Q: What does harmonic transition-state theory on rev-vdW-DF2 give for the reaction PF2* → PF* + F* on Rh(111) (remark: this method missed its lab check on barriers)?
A: The decadic logarithm of the forward rate coefficient in s⁻¹ at 200 °C is 4.5, the decadic logarithm of the forward rate coefficient in s⁻¹ at 300 °C is 6.0, the decadic logarithm of the forward rate coefficient in s⁻¹ at 400 °C is 7.0 and the log10 of the backward rate constant in site⁻¹ s⁻¹ at 300 °C and unit coverages is 8.8.

Q: What does r²SCAN+rVV10 give for a 2-atom Ta cluster on hydroxylated α-Al2O3(0001), with 15.3 bridging OH per nm² (remark: this method missed its lab check; reactions weren't searched for, so a lower one may exist)?
A: The ΔE (surface-bond-breaking vs lowest-energy intact configuration) is -2.30 eV.

Q: What does ωB97M-V/SMD//B3LYP-D4 give for the first intermediate in the aqueous cleavage of the Si-Si bond of SiH2(OH)-SiH2PH2 (a cluster model of phosphorus-doped silicon) by F⁻ (3 further explicit waters, etchant at 1 mol/L, associative path; at this point: adduct)?
A: The Si–Si(leaving group) Wiberg bond index is 0.91, the charge of the central Si in Knizia's intrinsic atomic orbital scheme is 0.91 e, the net atomic charge of the leaving Si from IAO population analysis is 0.29 e and the Si-F WBO (newly formed bond) is 0.34.

Task: estimate the r²SCAN on r²SCAN+rVV10 geometries result for a surface Ru atom (bonded to 9 Ru, and to N of the adsorbate; 0.1 Å above the adsorbate-free surface's top heavy atom; one of 2 alike) beside reacted SiH(NMe2)3 (split into C6H18N3Si (on Ru) and H (on Ru)) on pristine ruthenium (0001) substrate (coverage 0.99 per nm²) (remark: other products may be lower).
Answer: ground-state Bader charge of Ru 0.10 e and Bader charge on Ru in the core-hole state, including the charge of the hole -0.18 e

Task: estimate the r²SCAN-D4//ωB97X-D3(BJ) result for the gas-phase ion-pair formation e⁻ + InCl3(thf) → InCl3⁻ + THF⁺ + e⁻ (thf: tetrahydrofuran) (remark: not checked against measurements).
Answer: thermochemical onset at 0 K 7.55 eV

Task: estimate the ωB97M-V//ωB97X-D3(BJ) result for the gas-phase dissociation WF6(PMe3) → WF5(PMe3) + F (remark: not checked against measurements).
Answer: bond dissociation energy (BDE) at 0 K 3.89 eV

Task: estimate the LAK on r²SCAN geometries result for an O atom (bonded to 4 Ga; 3.17 Å from the defect) at an O vacancy (charge 0; the missing O was bonded to 3 Ga; nearest metals Ga at 1.5 Å, Ga at 1.7 Å, Ga at 2.0 Å, Ga at 2.8 Å and Ga at 3.1 Å) in amorphous Ga$_2$O$_3$ (a-Ga$_2$O$_3$) (remark: such values missed their lab check; a learned potential made the glass; the sign means little, as η is near 1).
Answer: ¹⁷O C_Q 1.97 MHz

Q: What does RPBE on rescaled rev-vdW-DF2 geometries give for subsurface interstitial B under the Ni/Si-terminated NiSi(111) surface (axes b < a < c, 1.3 B atoms/nm², most stable site up to 2.15 Å deep) (remark: the same calculation in rev-vdW-DF2 missed its lab check on pure metals)?
A: The E$_{abs}$ = E(host + B) − E(host) − [E(BH$_3$, gas) − 3/2 E(H$_2$, gas)] is 0.06 eV and the ΔE relative to on-surface B is 0.86 eV.

Task: estimate the r²SCAN+rVV10 on rescaled r²SCAN geometries result for B bound to the Ni vacancy in Ni$_3$Si (space group Pm$\bar{3}$m) (B next to 8 Ni and 4 Si, including the vacancy's formation, B taken from α-rhombohedral B, removed Ni referred to the pure element) (remark: not checked against measurements).
Answer: solution energy E$_{sol}$ excluding zero-point energy 1.03 eV

Task: estimate the rev-vdW-DF2//r²SCAN+rVV10 result for the reaction N-H* + WCl5 → N-WCl4* + HCl at a full inhibitor layer of acetylacetone (enol) (bound by Hacac + NH2* → C5H7O2* + NH3; 3.4 per nm²), less one molecule per cell, on amorphous Si3N4 with 4.3 NH2 and 4.3 NH per nm² (1.16 nm² cell) (remark: not checked against measurements; from a constrained structure, not a true saddle; its edge-sharing tetrahedra may be unusually reactive; one patch of a glass that a learned potential made; the slab has a lower form; the true top may be higher).
Answer: apparent activation energy relative to the separated reactants 0.44 eV, activation barrier relative to the adsorbed state 2.07 eV and change in transition-state energy due to the inhibitor (inhibited − uninhibited, most favorable site on each) 1.75 eV

Q: What does r²SCAN ΔSCF give for an In atom (with a share of the trapped electrons; neighbours O at 2.18, 2.20, 2.26 and 2.36 Å; nearest metal Zn at 2.68 Å; 3.21 Å from the defect) at interstitial H (charge -1; as a hydroxyl; nearest metals Zn at 2.5 Å, Zn at 2.5 Å, Zn at 2.7 Å, In at 2.9 Å and Zn at 3.1 Å) in amorphous indium-zinc oxide (1:2 In:Zn) (remark: not checked against measurements; a learned potential made the glass; it may ionize in a larger cell; metals trap two of the electrons, and in HSE06 such forms are almost never as stable as charge +1; includes a lasting rearrangement of the glass; without the cell's charged background, about 0.2 eV higher per unit of positive charge)?
A: The In 3d core-level shift (CLS) from the mean In binding energy in the pristine film is -0.26 eV.

Task: estimate the transition-state theory on r²SCAN+rVV10 result for the reaction Si-O + H2 → Si-H + H-O of one molecule with one Si-O bond in SiO$_2$ glass with six Si atoms per OH group (represented by Si$_{36}$O$_{75}$H$_6$) (at one 1.64 Å bond picked for a low transition state, with the attacked Si bonded to 4 O, and the leaving O to 2 Si at an angle of 120° to the bond) (remark: not checked against measurements; the glass is a bond-switching model; no tunnelling or back reaction).
Answer: lg A at 900 °C (prefactor A in s⁻¹, incl. ZPVE contribution) 10.1

Q: What does rev-vdW-DF2 give for Ta(CH$_3$)$_2$(NH$_3$)Cl$_2$* dissociation to Ta(CH$_3$)$_2$(NH$_2$)Cl$_2$* + H* over ε-TaN(10$\bar{1}$1) with N termination (remark: this method missed its lab check; further bonds break past the saddle)?
A: The activation barrier relative to the adsorbed reactant is 0.97 eV.

Q: What does HSE06 on r²SCAN+rVV10 geometries give for a freestanding HfO$_2$ membrane with (100) faces and 6 cation layers, derived from the monoclinic P21/c polymorph (with 2 × (O replaced by NH) on each face per 27 Å² cell) (remark: this method missed its lab check; sensitive to the arrangement of H; the k-mesh can miss a band edge)?
A: The bulk-referenced ionization potential (average of the two surfaces) is 6.83 eV.

Q: What does transition-state theory on r²SCAN+rVV10 give for the reaction Ru(tmm)(CO)3 → Ru(tmm)(CO)2* + CO* (Ru(tmm)(CO)3 = tricarbonyl(trimethylenemethane)ruthenium) at a full inhibitor layer of trichloro(propyl)silane (bound by Si(nPr)Cl3 → SiC3H7Cl2* + Cl*; 2.0 per nm²) on clean (111) surface of copper (1.48 nm² cell, gas at 10 Pa) (remark: not checked against measurements; a spectator ligand has slipped on or left its metal; the inhibitors move aside, over an unknown barrier; the product can fall back, so it assumes a further step that takes 1 s; with estimated vibrations)?
A: The log10(net TOF / s⁻¹) at 150 °C, without competing reactions is -29.9, the log10(net TOF / s⁻¹) at 250 °C, without competing reactions is -26.7 and the log10(net TOF / s⁻¹) at 350 °C, without competing reactions is -24.5.

Q: What does CCSD(T)//ωB97X-D3(BJ) give for the gas-phase dissociation ZrOF2 → ZrF2 + O (remark: not checked against measurements; a ground state's spin is unsure)?
A: The bond dissociation energy (BDE) at 0 K is 7.61 eV.

Task: estimate the r2SCAN result for an In atom (bonded to 6 O; 3.77 Å from the defect) at interstitial H (charge +1; as a hydroxyl; nearest metals Zn at 2.4 Å, In at 2.6 Å, In at 2.7 Å, Zn at 2.9 Å and Zn at 3.0 Å) in InGaZnO$_4$ quenched into the amorphous state at 3 K ps⁻¹ (remark: such values missed their lab check, which had only other elements; a learned potential made the glass).
Answer: ¹¹⁵In NQCC (C_Q) -139 MHz and asymmetry parameter of the nuclear quadrupole interaction 0.31

Q: What does transition-state theory on HSE06-D3(BJ)//r²SCAN+rVV10 give for the reaction O-H* + SiH2I2 → O-SiH2I* + HI on methylated amorphous SiO$_2$ with 2.8 × 10¹⁴ Si-CH$_3$/cm² and 1.4 × 10¹⁴ OH/cm² (SiOCH model) (1.45 nm² cell, gas at 10 Pa) (remark: r2SCAN+rVV10 missed its lab check on sticking probabilities; one patch of a glass that a learned potential made; the slab may have a lower form)?
A: The activation energy of the reaction from the adsorbed state, from the local Arrhenius slope at 250 °C is 0.92 eV, the log10 of the forward rate constant from the adsorbed state (s⁻¹) at 250 °C is 2.2, the log10 of the reverse rate constant in s⁻¹ at 250 °C is 1.1 and the log10 of the reaction probability at 250 °C is -7.7.

Q: What does r²SCAN+rVV10 give for one N2 molecule in amorphous Si$_{44}$N$_{62}$H$_{26}$ (a model of SiN:H at 20 at.% H concentration) (at one cell's bottleneck, in a ring of 6 Si and 6 N atoms, centred 1.07 Å from the nearest atom of the undisturbed glass, closest contact N to H 2.14 Å) (remark: the glass is a bond-switching model; for the intact gas, which may also react with the glass)?
A: The diffusion jump length λ is 5.3 Å, the maximum displacement of any glass atom between the initial and final states of the hop is 0.9 Å, the diffusion barrier of that individual hop from its less stable site, with coarser settings is 1.46 eV and the E$_m$ of that single hop from its lower-energy site (coarser settings) is 3.23 eV.

Task: estimate the PBE0-D3(BJ)//ωB97X-D3(BJ) result for the gas-phase DI channel e⁻ + YBr$_2$ → 2e⁻ + YBr⁺ + Br (remark: not checked against measurements).
Answer: thermochemical onset at 0 K 10.82 eV

Task: estimate the r2SCAN result for an In atom (bonded to 5 O; to 6 O without the defect; 2.47 Å from the defect) at an O vacancy holding one H (charge +1; as H on metal; the missing O was bonded to 4 In; nearest metals In at 2.0 Å, In at 2.3 Å, In at 2.5 Å, In at 2.7 Å and In at 3.6 Å) in amorphous In-Ga-Zn oxide (In:Ga:Zn = 2:1:1) (remark: such values missed their lab check, which had only other elements; a learned potential made the glass).
Answer: ¹¹⁵In NQCC (C_Q) 344 MHz and asymmetry parameter of the nuclear quadrupole interaction 0.74

Task: estimate the rev-vdW-DF2//r²SCAN+rVV10 result for trifluoroacetylacetone (enol) adsorbed on hydroxylated anatase TiO2(001), with 4.7 terminal OH per nm² (coverage 0.78 per nm², intact) (remark: not checked against measurements; the real surface's reconstruction is left out).
Answer: adsorption energy, negative when adsorption is favourable -0.66 eV

Task: estimate the HSE06 on r²SCAN geometries result for an O atom (bonded to 2 In and 1 Ga; 3.36 Å from the defect) at interstitial H (charge +1; as a hydroxyl; nearest metals In at 2.3 Å, Ga at 2.6 Å, In at 2.6 Å, In at 2.7 Å and Ga at 2.9 Å) in amorphous mixed oxide of indium, gallium and zinc in the atomic proportions 2:2:1 (remark: such values missed their lab check; a learned potential made the glass).
Answer: ¹⁷O C_Q 5.56 MHz

Task: estimate the binary-encounter-Bethe (BEB) theory on Hartree-Fock orbitals with an ωB97M-V threshold result for gaseous Si(NHSiMe3) (name: (trimethylsilylamido)silicon) (remark: not checked against measurements).
Answer: total ionization cross section at an incident electron energy of 50 eV 17.2 Å², total ionization cross section at an incident electron energy of 70 eV 17.7 Å², total ionization cross section at an incident electron energy of 100 eV 16.9 Å², total ionization cross section at an incident electron energy of 200 eV 12.9 Å², total ionization cross section at an incident electron energy of 500 eV 7.38 Å² and total ionization cross section at an incident electron energy of 1000 eV 4.42 Å²